{"compound": "a-Hf0.3333O0.6667", "system": "Co_i center, mean of the individual site values", "method": "HSE06", "remark": "this method missed its lab check; a learned potential made the glass; only 2 of 5 sites gave a value", "vertical charge transition level above the VBM, charge +4 to +3 [eV]": 2.33, "E_CBM − ε_vert(+4→+3) [eV]": 3.37}
{"compound": "WTeSe on Bi2Se3", "method": "r2SCAN+rVV10 with HSE06 band edges", "remark": "unreliable, as it has next to no gap", "conduction-band edge of WTeSe above that of Bi2Se3 [eV]": 1.498}
{"compound": "Ba3Sr2As3 (barium strontium arsenide)", "space_group": "P63/mcm", "method": "r2SCAN+rVV10 shifted to the HSE06 gap", "calculated absorption edge offset above E_g [eV]": 0.32, "threshold energy for direct absorption of 10 per micrometer [eV]": 1.28, "photovoltaic efficiency limit of a 0.5 μm film from direct optical transitions [%]": 19.8}
{"compound": "NaPb2LaS4 (sodium lead lanthanum sulfide)", "space_group": "I4/mmm", "method": "r2SCAN+rVV10", "rms displacement of S along c at 298 K [angstrom]": 0.107, "rms thermal displacement of S atoms normal to the c axis at 298 K [angstrom]": 0.105}
{"compound": "MgPt3(SO4)6", "space_group": "R3", "system": "for T = 300 K", "method": "r2SCAN", "phonon frequency below which 90% of the heat is carried for a grain size of 100 nm [cm-1]": 141}
{"compound": "Sr3GeO5", "space_group": "P4/ncc", "system": "Sb_Ge center", "method": "r2SCAN with HSE06 band edges", "(+/-) thermodynamic transition level above the valence band edge [eV]": 2.53, "(+/-) thermodynamic transition level below the conduction band edge [eV]": 2.09}
{"compound": "BiIrI6 (bismuth iridium iodide)", "space_group": "C2", "method": "r2SCAN+rVV10", "magnitude of e²qQ/h at the Ir site [MHz]": 47.0, "highest nuclear quadrupole resonance frequency of iridium [MHz]": 26.9}
{"compound": "Ni2MnTi3(PO4)6", "space_group": "R3", "method": "r2SCAN+U", "root-mean-square displacement of Ni along one axis at 298 K [angstrom]": 0.081, "root-mean-square displacement of Mn along one axis at 298 K [angstrom]": 0.081, "root-mean-square displacement of Ti along one axis at 298 K [angstrom]": 0.066, "root-mean-square displacement of P along one axis at 298 K [angstrom]": 0.067, "root-mean-square displacement of O along one axis at 298 K [angstrom]": 0.096}
{"compound": "B2 caesium auride", "system": "electrons in the conduction band", "method": "HSE06 with spin–orbit coupling", "600 K Seebeck coefficient when doped to 1e+21 carriers per cubic centimeter [uV/K]": -45}
{"compound": "CaN (calcium nitride)", "space_group": "C2/m", "system": "for T = 600 K", "method": "r2SCAN", "heat-capacity-weighted anharmonic linewidth-to-frequency ratio in percent": 3.8}
{"compound": "a-As19Ge26Sb14Se41", "method": "r2SCAN with HSE06's shift", "remark": "a learned potential made the glass; this method failed a lab check: Tauc gap, between like materials", "calculated optical band gap E_g from the Tauc plot [eV]": 0.947}
{"compound": "rhombohedral lanthanum aluminium oxide", "space_group": "R-3c", "system": "(Sr_La + Sr_La) complex", "method": "HSE06", "remark": "the host may rearrange around Sr_La–Sr_La(+1)", "E_b (> 0 is attractive) for Sr_La× + Sr_La• ⇌ (Sr_La–Sr_La)• [eV]": 0.30}